Calculated properties

We ran ωB97X-D3(BJ) on the entrance-channel complex of the gas-phase MoO2F2 + BH3 → MoH(O)2F + BH2F exchange reaction (spin multiplicity 1) and found that its molar entropy at 298 K and 1 bar referenced to the isolated reactants is -143.5 J/(mol K), its bond length d_Mo–B of the additional bond between the two reacting species is 2.40 Å, its Mayer bond index of the additional Mo–B bond joining the two reactants is 0.28, its bond length d_O–B of the additional bond between the two reacting species is 1.50 Å, its Mayer bond index of the additional O–B bond joining the two reactants is 0.77 and its Hirshfeld group charge Q of the atoms originating from the first reactant is 0.10 e.

When an F atom (bonded to Al of the surface) of adsorbed atomic F on bare (111)-oriented aluminum surface (adsorption density 0.91 nm⁻²) is calculated with RPBE ΔSCF on r2SCAN+rVV10 geometries (remark: its lab check passed, but had no case like this), the binding energy Eb of the fluorine 1s level with respect to the Fermi energy after calibration to one experimental line is 683.83 eV.

When the gas-phase dissociation SnH2Et2⁺ → SnH2Et⁺ + C2H5 is calculated with ωB97M-V//ωB97X-D3(BJ) (remark: not checked against measurements), the 0 K dissociation energy is 1.18 eV.

When MoCl5 adsorbed on a full inhibitor layer of pyrrole (bound by pyrrole + OH* → C4H4N* + H2O; 2.7 per nm²) on amorphous Al2O3 film surface with an areal OH density of 7.2/nm² (simulation cell cross-section 1.11 nm²) is calculated with HSE06-D3(BJ)//r2SCAN+rVV10 (remark: not checked against measurements; one patch of a glass that a learned potential made; the slab has a lower form), the molecular adsorption energy (negative if bound) is -1.72 eV.

We ran GGA-PBEsol on zinc blende GaN with Mg on 16.7% of the cation sites and Nb on 8.33% of the cation sites (stress-free, one quasi-random Ga36Mg8Nb4N48 cell) (remark: not checked against measurements) and found that its E − Ewz is 73.8 meV per formula unit.

When H interstitial at the (111) ISF in InP in F-43m (charge state +1, relative to its most stable bulk site on the lower-energy side of the polar fault) is calculated with PBEsol on rescaled r2SCAN geometries (VASP) (remark: not checked against measurements; uncertain by about 0.005 eV from the potential step across the fault), the site energy at 1.9 Å from the fault center toward the cation face, next to 1 P is -0.044 eV.

When a Sr atom (bonded to 10 C) of gaseous bis(pentamethylcyclopentadienyl)strontium (Sr(C5Me5)2) (single molecule in vacuum) is calculated with HSE06 ΔSCF on r2SCAN+rVV10 geometries (remark: its lab check passed, but lacked some of these elements), the core-level Sr 3d5/2 binding-energy shift (relative to Sr bonded to 10 C in gaseous SrCp2) is -0.90 eV.

When hydrogen interstitial in a-In2O3 (180-atom model no. 7, EF = E_CBM, chemical potential from ½H2) is calculated with HISS (remark: a learned potential made the glass; not checked against measurements), the formation energy E_f at the most favorable site for charge -1, with the -1 state restricted to the hydride is 0.79 eV.

When SnNiY in Pnma (at the r2SCAN equilibrium geometry, lattice constants ordered b < a < c) is calculated with HSE06 + Boltzmann transport with a constant mean free path (remark: the same calculation in r2SCAN missed its lab check; so anisotropic that a polycrystal's value can lie far from the mean), the Hall carrier density at 295 K from the absolute value of the average Hall coefficient is 2.43 ×10²² cm⁻³ and the Hall mobility μH at 295 K per nanometer of mean free path is 1.46 cm²/(V s).

We ran GGA-PBEsol on vacancy-compensated Sr-doped Pca2₁ ZrO2, Sr on 3.12% of cation sites and vacancies on 1.56% of O sites (+1% biaxial strain relative to the polar phase's (111) plane, lowest-energy orientation for this phase, one Zr31SrO63 SQS cell) (remark: not checked against measurements) and found that its energy relative to the polar orthorhombic Pca2_1 film is 0.0 meV per formula unit.

We ran scalar-relativistic MP2 on a two-atom system of uncharged C and Cd in free space (lowest electronic state found, classical scattering, repulsive part of the potential, vs. center-of-mass energy) (remark: not checked against measurements) and found that its transport cross section at 100 eV is 2.59 Å², its transport cross section at 300 eV is 1.50 Å², its transport cross section at 1000 eV is 0.735 Å² and its transport cross section at 3000 eV is 0.320 Å².

When a polar o-phase (Pca21) HfO2 (111) film with 5 layers of metal ions and vacuum on both sides (polar along c, added OH⁻/H⁺ ion pairs at 2 per 45 Å² cell, anion on the positive face and cation on the negative) is calculated with r2SCAN+rVV10 (remark: not checked against measurements), the separation of cation layers 1 and 2 (layer 1 at the face with positive polarization charge) is 2.915 Å, the separation of cation layers 2 and 3 (layer 1 at the face with positive polarization charge) is 2.861 Å, the separation of cation layers 3 and 4 (layer 1 at the face with positive polarization charge) is 2.865 Å and the separation of cation layers 4 and 5 (layer 1 at the face with positive polarization charge) is 2.918 Å.

We ran r²SCAN on a Tc dopant on a Mg site (TcMg) in MgO (lowest-energy structure taken separately for each charge) (remark: the supercell may bias an open shell's anisotropy; not checked against measurements) and found that its lower bound over defect orientations of the formation energy change per unit tensile biaxial strain in the (001) plane, charge +1, Fermi level at VBM is -67 meV/%, its biaxial strain coefficient of the defect formation energy ((001) plane, tensile positive), highest value over all orientations, charge state +1, Fermi energy at the valence-band edge is -38 meV/%, its minimum ∂E_form/∂ε over orientations, uniaxial tension along [110] with lateral relaxation, charge state +1, Fermi level at Ev is -32 meV/% and its strain coefficient of the formation energy (tension positive) for uniaxial loading along [110] with free lateral relaxation, most positive over orientations, charge +1, Fermi level at EV is -18 meV/%.

We ran r2SCAN+rVV10 on the WS2/MoS2/MoS2 heterotrilayer (top to bottom) with stacking order AbA BaB AbA (bottom-up stacking notation, uppercase anions, strained into a commensurate 1×1 cell) (remark: not checked against measurements) and found that its interlayer distance between the facing atomic planes of layers 1 and 2 from the bottom is 3.118 Å and its interlayer distance between the facing atomic planes of layers 2 and 3 from the bottom is 3.126 Å.

When Ru SIA migration along the Σ5(210)[001] STGB in RuAl (CsCl prototype) is calculated with GGA-PBEsol (remark: not checked against measurements; the defect's lowest form includes an antisite, and might come apart), the E_seg relative to the same defect in bulk RuAl (negative = bound) is -3.17 eV.

When a C atom (in C4O4W; bonded to O and W, and to 3 Mo of the surface; one of 3 alike) of the adsorbed product of the step W(CO)5* → W(CO)4* + CO* (earlier: W(CO)6 dissociates at its bond to CO) on bare (110)-oriented molybdenum surface (adsorption density 0.89 nm⁻²) is calculated with r2SCAN on r2SCAN+rVV10 geometries (remark: the product may have lower forms), the Bader atomic charge q(C) in the electronic ground state is -0.09 e, the Bader charge of C with the core hole (hole charge included) is -0.65 e, the Bader electron gain ΔN of the adsorbate in response to core ionization (overestimates the transferred charge) is 1.10 and the range (max − min) of C 1s shifts over like atoms in the initial-state approximation is 0.35 eV.